DFT results

Calculations on AlIr$_2$NbLa (#119) with r²SCAN yield a La 5d partial density of states at the Fermi level per eV per La atom of 1.11, a La 4f partial density of states at the Fermi level per eV per La atom of 0.17, a Nb 4d partial density of states at the Fermi level per eV per Nb atom of 1.85, an Ir 5d partial density of states at the Fermi level per eV per Ir atom of 0.66 and an Al 3p partial density of states at the Fermi level per eV per Al atom of 0.77.
Calculations on La2Au2Al3 (C2/m) with r²SCAN yield a La 5d partial density of states at the Fermi level per eV per La atom of 0.85, a La 4f partial density of states at the Fermi level per eV per La atom of 0.097, an Au 5d partial density of states at the Fermi level per eV per Au atom of 0.096 and an Al 3p partial density of states at the Fermi level per eV per Al atom of 0.46.